Computed values

Calculations on C at the N position in Ga3AlN3P [No. 160] (1 in 12) with MACE-MPA-0 (machine-learned potential) yield an energy of substitution of 2.21 eV.
With optB88-vdW, we obtain for Cd at the Hf position (6-fold site) in Hf3Si2 [No. 127] (1 in 18) (remark: doubtful: it includes the strain energy of another functional's geometry) an energy of substitution of 2.79 eV.
With N12, we obtain for O at the B position in B27-titanium monoboride (1 in 16) (remark: doubtful: it includes the strain energy of another functional's geometry) an energy of substitution of -0.89 eV.
With TM, we obtain for Cd at the Al position in ScPtGaAl [No. 36] (1 in 8) (remark: doubtful: it includes the strain energy of another functional's geometry) an energy of substitution of 1.19 eV.
Calculations on Co substituting for Fe (site 1 of 5) in Fe11Si [C2/m] (1 in 33) with DFT-HSE06 (remark: doubtful: it includes the strain energy of another functional's geometry) yield an energy of substitution of -0.71 eV.
Calculations on Cd at the Ga position in Sc3NiGa2Al3 [No. 157] (1 in 6) with mBEEF (remark: doubtful: it includes the strain energy of another functional's geometry) yield an energy of substitution of 1.19 eV.
Calculations on Au at the Ta position (site 1 of 3) in Ta5Si3 (pentatantalum trisilicide) [No. 69] (1 in 20) with DFT-PBEsol yield an energy of substitution of 2.18 eV.
Calculations on Y at the Ba position in BaPtGaSn2 [No. 107] (1 in 5) with DFT-r2SCAN yield an energy of substitution of 0.66 eV.